Zn3Be2SSe4 [I-4m2] / HISS / calculated smallest direct gap 3.452 eV / hole mass (harmonic mean over directions) 0.389 m_e
Ga3NPAs [Imm2], (100) slab, thickness t = 7.4 Å / HSE / calculated smallest direct gap 0.783 eV
LaTaO4 [I41/a], (101) surface, 9.7 Å film / GGA-PBEsol / calculated smallest direct gap 4.147 eV
Mg2Zn2S3Te [Cm] / HSE12 / calculated smallest direct gap 2.497 eV
SrBaNCl [R3m], (11-20) slab, thickness t = 3.9 Å / HSE12s / calculated smallest direct gap 1.716 eV
YH2Cl [P6/mmm], (11-20) slab, thickness t = 11.4 Å / HSE / calculated smallest direct gap 2.280 eV
NbLiO2 [R3m], (11-20) slab, thickness t = 8.7 Å / HSE / calculated smallest direct gap 0.999 eV
CoPS [P21/c], (010) slab, thickness t = 10.7 Å / HSE / calculated smallest direct gap 1.123 eV
InSiO3 [P-31m], (11-20) slab, thickness t = 7.1 Å / DFT-LDA / calculated smallest direct gap 2.089 eV
ZrCu2Tl2S4 [C2/m], (010) slab, thickness t = 7.4 Å / HSE / calculated smallest direct gap 2.335 eV
Ga2O3 [Pbcn] / r2SCAN+D3(BJ) / calculated smallest direct gap 3.495 eV [measured: Ga2O3 (β, monoclinic, C2/m): smallest direct gap 4.76 eV]
FrKI2 [R-3m], (10-10) surface, 12.0 Å film / HISS / calculated smallest direct gap 3.595 eV
ZnCd2Se3, (110)-oriented film, thickness ≈ 8 Å, indexed as {21-30} in the underlying hexagonal cell / HSE / calculated smallest direct gap 2.664 eV
Sn2CdPbTe4 [C2/m], (010) slab, thickness t = 11.1 Å / HSE / calculated smallest direct gap 0.749 eV
MgHg2SeTe2 [Cm] / GGA-PBEsol (remark: doubtful: the gap is so narrow that the bands may be crossed or inverted) / calculated smallest direct gap 0.035 eV
B7N4P3 [Cm] / HISS / calculated smallest direct gap 1.819 eV
CsC2N5 [C2/c] / GGA-PBEsol / calculated smallest direct gap 4.356 eV
Bi2CdCa2 [Cmc21], (010) slab, thickness t = 17.5 Å / HISS / calculated smallest direct gap 0.809 eV
RbCuO2 [Cmcm], (100) surface, 4.9 Å film / r²SCAN / calculated smallest direct gap 1.686 eV
MgTl2SiTe4 [I-42m], (100) surface, 16.7 Å film / WC / calculated smallest direct gap 0.826 eV
LaLi2NaP2 [P-3m1] / r²SCAN / calculated smallest direct gap 1.473 eV
LaS2 [Pnma], (100) surface, 8.0 Å film / HISS (remark: doubtful: the cells may differ in a second way, such as a distortion that only some of them made, so their differences needn't come from the stated change) / calculated smallest direct gap 3.021 eV
CuScBaSe3 [P21/m] / HSE / calculated smallest direct gap 1.314 eV
Cu2YLaO4 [P-3m1], (11-20) slab, thickness t = 9.2 Å / HISS+SOC / calculated smallest direct gap 3.842 eV